DFT results

rhombohedral Ta2Si3N6 in No. 166 was studied in DFT-HSE06, where its calculated lowest direct bandgap equals 2.54 eV and its calculated band gap including spin-orbit coupling equals 1.85 eV.
Within r2SCAN+rVV10, LiZn2PSe in R3m is found to have a calculated lowest direct bandgap of 1.69 eV.
orthorhombic Sr5As2Te2 in No. 63 was studied in DFT-HSE06, where its calculated lowest direct bandgap equals 1.65 eV and its calculated band gap including spin-orbit coupling equals 1.61 eV.
Within DFT-r2SCAN, monoclinic Lu2Hf3N6 in No. 12 is found to have a calculated lowest direct bandgap of 1.35 eV.
orthorhombic KInSe in No. 63 was studied in DFT-HSE06, where its calculated lowest direct bandgap equals 0.64 eV and its calculated band gap including spin-orbit coupling equals 0.58 eV.
Within DFT-HSE06, ZnSeO4 in I-4 is found to have a calculated lowest direct bandgap of 5.75 eV and a calculated band gap including spin-orbit coupling of 5.27 eV.
Experiment gives La2Se3 (I-43d) a band gap of 2.3 eV and a density of 6.32 g/cm³. La2Se3 in Pnma was studied in DFT-HSE06, where its calculated lowest direct bandgap equals 1.32 eV, its calculated band gap including spin-orbit coupling equals 1.17 eV and its ρ equals 6.07 g/cm3.
Within DFT-r2SCAN, monoclinic Ca3Si2Se6 in No. 12 is found to have a calculated lowest direct bandgap of 2.96 eV and a calculated band gap including spin-orbit coupling of 2.76 eV.
monoclinic RbSr3Cu11CoO16 in No. 8 was studied in DFT-HSE06, where its calculated lowest direct bandgap equals 2.20 eV, its ρ equals 4.98 g/cm3 and its energy relative to competing phases equals 26 meV atom⁻¹.
Within HSE06+D3, orthorhombic AgCu3I4 in No. 62 is found to have a calculated lowest direct bandgap of 2.49 eV, a calculated band gap including spin-orbit coupling of 2.27 eV, a ρ of 6.04 g/cm3 and an energy relative to competing phases of 22 meV atom⁻¹.
monoclinic Ac2MgTiS6 in No. 14 was studied in DFT-HSE06, where its calculated lowest direct bandgap equals 1.96 eV.
Within DFT-HSE06, monoclinic Ba3Sn2As4 in No. 14 is found to have a calculated lowest direct bandgap of 1.38 eV.
tetragonal LiBa3TeF5 in No. 129 was studied in DFT-HSE06, where its calculated lowest direct bandgap equals 3.49 eV and its calculated band gap including spin-orbit coupling equals 3.20 eV.
triclinic VO(AsO4) in No. 2 was studied in DFT-HSE06, where its calculated lowest direct bandgap equals 4.00 eV and its calculated band gap including spin-orbit coupling equals 4.00 eV.
cubic Mn2FeH6 in No. 225 was studied in DFT-HSE06, where its calculated lowest direct bandgap equals 3.82 eV.
Within DFT-HSE06, tetragonal YThO3I in No. 129 is found to have a calculated lowest direct bandgap of 4.87 eV and a calculated band gap including spin-orbit coupling of 4.23 eV.
Within DFT-HSE06, tetragonal HfSn2O4 in No. 135 is found to have a calculated lowest direct bandgap of 2.71 eV, a calculated band gap including spin-orbit coupling of 2.70 eV, a ρ of 6.57 g/cm3 and an energy relative to competing phases of 76 meV atom⁻¹.
orthorhombic BaCaNF in No. 59 was studied in DFT-HSE06, where its calculated lowest direct bandgap equals 2.43 eV, its calculated band gap including spin-orbit coupling equals 2.30 eV, its ρ equals 4.10 g/cm3 and its energy relative to competing phases equals 33 meV atom⁻¹.
monoclinic SrLaMgTaO6 in No. 4 was studied in DFT-HSE06, where its calculated lowest direct bandgap equals 5.98 eV, its ρ equals 6.91 g/cm3 and its energy relative to competing phases equals -12 meV atom⁻¹.
CdInF3 in P4/nmm was studied in DFT-HSE06, where its calculated lowest direct bandgap equals 1.66 eV and its calculated band gap including spin-orbit coupling equals 1.31 eV.
K7LiPb8O12 in R3 was studied in DFT-HSE06, where its calculated lowest direct bandgap equals 2.48 eV.
Within DFT-HSE06, CuTcO4 in C2/m is found to have a calculated lowest direct bandgap of 1.63 eV.
As measured, BiVO4 (pucherite, Pbcn) has a density of 6.57 g/cm³. tetragonal scheelite BiVO4 was studied in DFT-HSE06, where its calculated lowest direct bandgap equals 3.49 eV, its ρ equals 7.09 g/cm3 and its energy relative to competing phases equals 25 meV atom⁻¹.
Within DFT-HSE06, triclinic GdSn3V7WO28 in No. 1 is found to have a calculated lowest direct bandgap of 4.18 eV.
Within DFT-HSE06, monoclinic Ba3Sr9Bi4I6Br6 in No. 5 is found to have a calculated lowest direct bandgap of 2.11 eV and a ρ of 4.43 g/cm3.
Experimentally, LiF (Fm-3m) has a band gap of 13.7 eV (single crystal, direct). wurtzite LiF was studied in DFT-HSE06, where its calculated lowest direct bandgap equals 10.02 eV.
Within DFT-HSE06, tetragonal AgPH2 in No. 97 is found to have a calculated lowest direct bandgap of 3.17 eV.
Ba4Ti3O10 in Cmce was studied in DFT-HSE06, where its calculated lowest direct bandgap equals 4.23 eV, its ρ equals 5.60 g/cm3 and its energy relative to competing phases equals 11 meV atom⁻¹.
double perovskite Sr2AlNbO6 was studied in DFT-HSE06, where its calculated lowest direct bandgap equals 4.52 eV and its calculated band gap including spin-orbit coupling equals 4.48 eV.
Within DFT-HSE06, monoclinic LuV6S8 in No. 13 is found to have a calculated lowest direct bandgap of 1.06 eV.
tetragonal BeAl2C2 in No. 122 was studied in DFT-r2SCAN, where its calculated lowest direct bandgap equals 1.01 eV.
tetragonal FeAl2O4 in No. 141 was studied in r2SCAN+U, where its calculated lowest direct bandgap equals 2.97 eV.